We ran r2SCAN+rVV10 on Ge-doped monoclinic Hf0.25Zr0.75O2 (P21/c) with 6.25% of cation sites substituted (zero external stress, random alloy modelled by one Zr23Hf7Ge2O64 SQS) and found that its effective coordination number of Ge is 5.6, its mean interatomic distance from Ge to its bonded neighbors is 1.923 Å, its effective coordination number of Zr is 6.5, its mean interatomic distance from Zr to its bonded neighbors is 2.130 Å, its effective coordination number of Hf is 6.6 and its mean interatomic distance from Hf to its bonded neighbors is 2.124 Å.

We ran r2SCAN+rVV10 on AlCl3 adsorbate on a bare β-Si3N4(0001) slab (adsorbed without dissociation, 0.67/nm²) (remark: the surface is metastable, as it has a lower form; at best metastable, as a reacted form is lower in r2SCAN+rVV10) and found that its total Bader charge summed over the adsorbate atoms, net of nuclear charge is 0.06 e and its adsorbate-induced shift of the vacuum level is -0.27 eV.

We ran HSE06 on r2SCAN geometries on an O atom (bonded to 3 In and 1 Zn; 3.23 Å from the defect) at interstitial H (charge -1; as H on metal; nearest metals In at 1.8 Å, Zn at 1.9 Å, In at 2.7 Å, Zn at 2.8 Å and Zn at 3.6 Å) in amorphous InGaZnO_x (In/Ga/Zn molar ratio 5/1/3) (remark: such values missed their lab check; a learned potential made the glass; usually not the lowest form at this charge) and found that its NQCC C_Q for ¹⁷O is 1.87 MHz.

When an O atom (bonded to 2 In, 1 Ga and 1 Zn; 3.82 Å from the defect) at an O vacancy holding two H (charge 0; as two H on metals; the missing O was bonded to 3 In and 1 Zn; nearest metals In at 2.1 Å, Zn at 2.3 Å, In at 2.5 Å, In at 2.6 Å and Zn at 3.4 Å) in amorphous InGaZnO_x (In/Ga/Zn molar ratio 1/1/2) is calculated with DFT-r2SCAN (remark: such values missed their lab check; a learned potential made the glass; includes a lasting rearrangement of the glass), the NQCC C_Q for ¹⁷O is -3.17 MHz and the EFG asymmetry parameter η is 0.54.

We ran harmonic transition-state theory on r2SCAN+rVV10//rev-vdW-DF2 on Mo(C6H6)(CO)3(ads) → Mo(CO)3(ads) + C6H6(ads) on Mo(110) (remark: the same calculation in rev-vdW-DF2 missed its lab check on barriers; it probably has a faster way to split; only an estimate, as no saddle converged) and found that its log10(kf/s⁻¹) at 200 °C is 2.4, its log10(kf/s⁻¹) at 300 °C is 4.5, its log10(kf/s⁻¹) at 400 °C is 5.9, its log₁₀(k_−1/s⁻¹), reverse step, per site with θ = 1 for each reacting adsorbate, T = 300 °C is -5.1 and its log₁₀ of the surface reaction probability per collision from the gas phase at 300 °C is 0.0.

We ran r2SCAN+rVV10 on a freestanding ZrO2 membrane with (100) faces and 8 cation layers, derived from the antipolar orthorhombic Pbca polymorph (indices based on a 10.1 × 5.3 × 5.1 Å unit cell, bare surfaces) (remark: not checked against measurements) and found that its mean Bader charge of the cations in cation layer 1, counted inward from the surface and averaged over the two faces is 2.58 e, its mean Bader charge of the cations in cation layer 2, counted inward from the surface and averaged over the two faces is 2.67 e, its mean Bader charge of the cations in cation layer 3, counted inward from the surface and averaged over the two faces is 2.68 e and its mean Bader charge of the cations in cation layer 4, counted inward from the surface and averaged over the two faces is 2.68 e.

When the reaction MoCl5 → MoCl4* + Cl* at a full inhibitor layer of bis(dimethylamino)dimethylsilane (bound by SiMe2(NMe2)2 + H* → SiC4H12N* + C2H7N; 2.0 per nm²), less one molecule per cell, on a-TiO2 (4.1 OH/nm²) (1.46 nm² supercell, gas pressure 10 Pa) is calculated with transition-state theory on optB88-vdW//r2SCAN+rVV10 (remark: not checked against measurements; from a constrained structure, not a true saddle; one patch of a glass that a learned potential made; with estimated vibrations), the log10 of the surface reaction rate constant relative to the adsorbed state, k in s⁻¹, T = 400 °C is 8.7.

When the (Au(Si) + N(Si)) complex in Si (charge 0, spin 1, about C3v symmetry, nucleus: Si with 4 Si at 2.34 to 2.36 Å, 3.84 Å from the atom with the most spin, mean of 6 alike) is calculated with DFT-HSE06 (remark: the ground state is unsure; the isotropic part lacks core polarization), the weakest principal silicon-29 hyperfine coupling is -5.78 MHz, the ²⁹Si principal hyperfine coupling constant (intermediate in magnitude) is -6.12 MHz and the ²⁹Si principal hyperfine coupling constant of largest magnitude is -12.3 MHz.

We ran DFT-r2SCAN on an O atom (neighbours Ga at 1.83 Å (which has 4 O), Zn at 1.94 Å (4 O), In at 2.10 Å (5 O); 3.05 Å from the defect) at an O vacancy (charge +2; the missing O was bonded to 1 In, 2 Ga and 1 Zn; nearest metals Ga at 2.1 Å, Ga at 2.2 Å, In at 2.7 Å, Ga at 3.0 Å and Zn at 3.1 Å) in amorphous InGaZnO_x (In/Ga/Zn molar ratio 2/1/1) (remark: not checked against measurements; a learned potential made the glass; includes a lasting rearrangement of the glass; without the cell's charged background, about 0.2 eV higher per unit of positive charge; with the core hole its sign may differ) and found that its initial-state O 1s core-level binding energy shift relative to the O average in the defect-free film is 0.15 eV and its O 1s BE shift (initial state only, same atom, defective minus pristine) is 0.41 eV.

When a Zn atom (neighbours O at 1.92, 1.97, 2.00 and 2.00 Å; nearest metal Zn at 3.17 Å; 3.14 Å from the defect) at an O vacancy holding one H (charge 0; as H on metal; the missing O was bonded to 2 In and 1 Ga; nearest metals Ga at 1.8 Å, In at 2.0 Å, In at 3.0 Å, Zn at 3.1 Å and In at 3.8 Å) in amorphous InGaZnO4 of low density (4.75 g/cm³) is calculated with LAK on r2SCAN geometries (remark: a learned potential made the glass; this form is never the stable one in HSE06), the atomic s spin population ρs in the PAW sphere is 0.001 electrons, the p component of the local spin magnetization in the PAW sphere is 0.002 electrons and the d-orbital spin population in the atom's PAW sphere is 0.004 electrons.

We ran ωB97M-V//ωB97X-D3(BJ) on the gas-phase dissociation InCl3(NH3)⁻ → InCl2(NH3) + Cl⁻ (remark: not checked against measurements) and found that its E_diss at 0 K is 1.93 eV.

When an In atom (neighbours O at 2.08, 2.15, 2.21, 2.21 and 2.26 Å; nearest metal Zn at 3.33 Å; 5.16 Å from the defect) at an O vacancy (charge +1; the missing O was bonded to 2 In, 1 Ga and 1 Zn; nearest metals Ga at 2.0 Å, Zn at 2.5 Å, In at 2.7 Å, In at 3.1 Å and In at 3.6 Å) in amorphous InGaZnO_x (In/Ga/Zn molar ratio 3/2/1) is calculated with HSE06 on r2SCAN geometries (remark: a learned potential made the glass; it may ionize in a larger cell; this form is never the stable one in HSE06), the atomic s spin population ρs in the PAW sphere is 0.011 electrons, the p component of the local spin magnetization in the PAW sphere is 0.005 electrons and the d-orbital spin population in the atom's PAW sphere is 0.001 electrons.

We ran r2SCAN with semicore states on an O atom (bonded to 2 In and 1 Ga at 1.93 to 2.14 Å) in amorphous indium gallium oxide with an atomic In:Ga ratio of 3:1 (quenched structure 4, no defects) (remark: such values missed their lab check; a learned potential made the glass) and found that its NQCC C_Q for ¹⁷O is 5.80 MHz.

We ran DFT-HSE06 on Si on Hf's site in HfZrO4 [Pc] (polar orthorhombic phase, Hf and Zr in alternate (001) planes, charge +1, spin 1/2, about C1 symmetry, nucleus: Zr with 7 O at 2.03 to 2.27 Å, 3.73 Å from the atom with the most spin) (remark: the isotropic part lacks core polarization) and found that its ⁹¹Zr anisotropic hyperfine coupling constant b (A∥ = a + 2b) is -0.37 MHz.

When the gas-phase reaction Ge(hfac)2 + H2O → Ge(OH)(hfac) + Hhfac (hfac: hexafluoroacetylacetonato) is calculated with PBE0-D3(BJ) (remark: not checked against measurements; the saddle lies below the separated products; the reactants first form a complex; the barrier from the reactants' complex may be much higher), the enthalpy of activation at 298 K (one step, relative to separated reactants) is -13.1 kJ/mol and the entropic term ΔS‡ of the one-step barrier at 298 K and 1 bar, measured from separated reactants is -157 J/(mol K).

We ran HSE06 (partly with r2SCAN force constants) + T-matrix and Boltzmann transport on C(O) in baddeleyite-type HfO2 (O_3c site, defect charge +4, C relaxed to an interstitial-like position next to the vacated site, n_def = 1×10²⁰ cm⁻³, without scattering by free carriers, axis convention a < b < c) (remark: the same calculation in r2SCAN missed its lab check on dopants that give free carriers; the defect's scattering is probably a little low; the host's anharmonic force constants fit less well than usual) and found that its lattice thermal conductivity κ_lat in the [100] direction at room temperature is 9.18 W m-1 K-1, its κL along b at room temperature is 9.59 W m-1 K-1 and its phonon thermal conductivity normal to the (001) plane at room temperature is 8.12 W m-1 K-1.

When the asymmetric 50.1° grain boundary (2 -3 0)/(-2 8 -7) (Σ39) in fluorite CoSi2 is calculated with PBEsol + Landauer transport (remark: the same calculation in r2SCAN missed its lab check on pure metals' clean boundaries; a lower structure may exist), the ASR (area-specific resistance) is 1.95 fΩ m², the mean probability of electron backscattering into the (2 -3 0) grain for incidence from that grain is 61.1 %, the mean probability of electron backscattering into the (-2 8 -7) grain for incidence from that grain is 61.3 % and the ballistic Landauer conductance per unit area is 0.3143 ×10¹⁵ S/m².

We ran DFT-r2SCAN on the (P(N) + Ga(i)) complex in GaN (net charge +3 e) (remark: such values missed their lab check) and found that its N 1s core-electron binding energy shift ΔCEBE referenced to defect-free bulk (initial-state model, mean of 2 atoms at a distance of 2.4 Å from the defect centre) is 1.94 eV, its N 1s core-electron binding energy shift ΔCEBE referenced to defect-free bulk (initial-state model, mean of 2 atoms at a distance of 2.7 Å from the defect centre) is 1.52 eV, its initial-state N 1s core-level shift ΔEB with respect to the perfect crystal for the atom at 3.1 Å from the defect centre is 1.98 eV and its initial-state N 1s core-level shift ΔEB with respect to the perfect crystal for the atom at 4.5 Å from the defect centre is 0.89 eV.

When slip by 1/3[11-20] on (0001) in Ti2AlC [P63/mmc] (between atomic planes 2.28 Å apart) is calculated with DFT-r2SCAN (remark: not checked against measurements), the unstable stacking fault energy γ_usf with in-plane relaxation also allowed is 770 mJ/m² and the fractional slip displacement at the energy maximum, with lateral as well as normal relaxation is 0.64.

When Ti(N(CH3)2)2Cl adsorbed on Al-terminated γ-TiAl(110) is calculated with optB88-vdW//rev-vdW-DF2 (remark: the same calculation in rev-vdW-DF2 missed its lab check), the ΔEf (vs. Ti(s), CH4(g), NH3(g), HCl(g), H2(g)) is -1.00 eV.

When Ni segregated at the Σ5 (210)[001] symmetric tilt grain boundary in fcc Cu (solute coverage of one atom per 0.86 nm²) is calculated with DFT-r2SCAN (remark: this method missed its lab check), the ΔE_seg for the most stable segregation site, bulk Cu substitutional reference (negative = attractive) is 0.00 eV.

We ran HSE06 ΔSCF on r2SCAN+rVV10 geometries on an O atom (in C8H20HfO4; bonded to C and Hf; one of 3 alike) of reacted Hf(OEt)4 (split into C6H15HfO3 (on O) and C2H5O (on Si)) on a-SiO2 (4.1 OH/nm²) (surface coverage 0.34 nm⁻²) (remark: not checked against measurements; one small patch, and a learned potential made the glass; the surface is metastable, as it has a lower form; other products may be lower) and found that its core-level O 1s binding-energy shift (relative to O bonded to C and Hf in gaseous Hf(OEt)4) is -0.29 eV.

When the gas-phase reaction HfCl3(O2CH) → HfCl3 + O2CH is calculated with a collision-limit estimate on ωB97M-V//PBE0-D3(BJ) (remark: not checked against measurements), the upper bound on log10(k∞/s⁻¹) at 200 °C is -40.9, the upper bound on log10(k∞/s⁻¹) at 300 °C is -30.5 and the upper bound on log10(k∞/s⁻¹) at 400 °C is -23.2.

We ran HISS + transition-state theory with a kT/h prefactor on a normal C-C bond near the interface between SiO2 and the polar faces of 4H-SiC (model 4) (1.1 Å into the 4H-SiC from interface 1, the Si face, (0001), of 4H-SiC against SiO2, total charge 0, reaction: C-C + H2 → C-H + H-C) (remark: one path at one site in one model; not checked against measurements) and found that its log10 kf (kf in s⁻¹, ZPE-corrected) at 125 °C is -32.0, its log10 kf (kf in s⁻¹, ZPE-corrected) at 400 °C is -13.4, its zero-point-corrected log10 of the reverse reaction rate in s⁻¹ at 125 °C is -35.2 and its zero-point-corrected log10 of the reverse reaction rate in s⁻¹ at 400 °C is -15.3.